Simulation summary

Within DFT-r2SCAN, Sn_Cu[0] in tetragonal CuPdSn [I4/mmm, No. 139] (30-atom supercell) is found to have a density of states within about 0.4 eV of the Fermi energy of 0.314 states/eV per atom. Within DFT-HSE06, monoclinic Nb3RuTa [Cm, No. 8] is found to have a calculated bandgap of 0.00 eV. Within DFT-PBEsol, the (001) facet of trirutile-type NiO6Ta2 (13.5 Å thick) is found to have a net magnetic moment μ of 0.22 μB/atom. A neutral O interstitial in RbHgTlCl6 [P312] (27-atom cell, from the pure elements) was studied in DFT-PBEsol, where its formation energy equals 0.54 eV. Within DFT (LDA), the (100) facet of orthorhombic K2PdS2 [Immm, No. 71] (5.4 Å thick) (remark: doubtful: it includes the strain energy of another functional's geometry) is found to have a surface energy σ of 0.99 J/m². tetragonal AlBaGeZn2 [I4mm, No. 107] was studied in OFR2 (remark: doubtful: it includes the strain energy of another functional's geometry), where its formation energy from the elements equals -0.37 eV/atom. Within DFT-r2SCAN, As_P in CNb2P MAX phase (12.5% As doping) is found to have a density of states within about 0.4 eV of the Fermi energy of 0.328 states/eV per atom. When undoped Ga2Se3 (β, Cc) is measured, the band gap is 2.04 eV (77 K, indirect, electroabsorption). Cu_Ga (site 2 of 2) in beta-Ga2Se3 [Cc, No. 9] (site fraction 1/12) was studied in DFT (LDA), where its calculated largest energy gap near the Fermi level equals 0.948 eV and its calculated occupied-unoccupied gap equals 0.000 eV.